SiH2 on Si-terminated HfSi(210) (b < c < a setting) | rev-vdW-DF2 | minimum Si(ads)-Si(surf) bond distance 2.42 Å | nearest surface Hf distance from adsorbate Si 2.65 Å | nearest surface Hf distance from adsorbate H 2.09 Å | d_max(Si-H) within the adsorbate 1.61 Å
the gas-phase ion-pair formation e⁻ + nBuSH → CH2CH2SH⁻ (as loosely held pieces) + C2H5⁺ + e⁻, parent molecule: 1-butanethiol | PBE0-D3(BJ)//ωB97X-D3(BJ) (remark: not checked against measurements) | thermodynamic threshold (T = 0 K) 9.92 eV
otherwise clean Ge(001)-2×1, with one B atom as the first atom's partner in its dimer, reaction Cl* + H* → HCl(g) (recombinative desorption) at neighbouring atoms of two dimers in one row (Ge-Cl and Ge-H), 2.56 nm² cell | RPBE//r2SCAN+rVV10 (remark: r2SCAN+rVV10 missed its lab check on barriers) | Ea 1.44 eV | Eb,rev referenced to the adsorbed products 0.28 eV | energetic span of the reaction path, desorption included (largest rise from any state to a later one) 1.44 eV
uncharged 180° domain wall in an SnS-type monolayer of SnSe, started between two rows, two walls per 10 cells | r2SCAN+rVV10 (remark: not checked against measurements; the wall may be at a saddle, and functionals differ widely) | domain wall formation energy (< 0 when stripe domains are lower in energy) 46.54 meV/Å | wall width (from the steepest gradient between rows) 7.0 Å | maximum polar displacement between domain walls normalized to the single-domain value 0.98
HfCo2Si2 (hafnium cobalt silicide) (No. 139), (111) top surface, current in that plane and perpendicular to [1-10], single crystal with fully diffuse surfaces | r2SCAN + a Boltzmann size-effect model (remark: not checked against measurements; its bulk resistivity comes from a calculation that missed its lab check) | square-wire resistivity at 295 K and 5 nm linewidth 23.0 micro-ohm cm | square-wire resistivity at 295 K and 10 nm linewidth 15.5 micro-ohm cm | square-wire resistivity at 295 K and 20 nm linewidth 11.7 micro-ohm cm
amorphous phase of In-Ga-Zn-O with 4:2:3 cation stoichiometry, O atom (neighbours Zn at 1.90 Å (which has 4 O), In at 2.13 Å (5 O), In at 2.15 Å (6 O); 2.57 Å from the defect) at interstitial H (charge -1; as H on metal; nearest metals Zn at 1.6 Å, In at 2.1 Å, In at 2.9 Å, In at 3.0 Å and In at 3.1 Å) | r2SCAN ΔSCF (remark: not checked against measurements; a learned potential made the glass; usually not the lowest form at this charge; without the cell's charged background, about 0.2 eV higher per unit of positive charge) | O 1s core-level binding energy shift relative to the O average in the defect-free film -0.94 eV
Al_ad on free-standing ML h-BN | rev-vdW-DF2 (remark: not checked against measurements) | E^f[D^0] with fcc Al as the Al reservoir 3.03 eV
the aqueous cleavage of the Si-N bond of Si(NH2)3-NHSiH3 (a cluster model of silicon nitride) by water, 3 further explicit waters, in pure water, associative path | r2SCAN-D4/SMD//B3LYP-D4 (remark: this method missed its lab check) | G(TS4) − G(separated reactants) for Si-N cleavage at 25 °C 14.1 kJ/mol | G(product complex) − G(separated reactants) at 25 °C -55.0 kJ/mol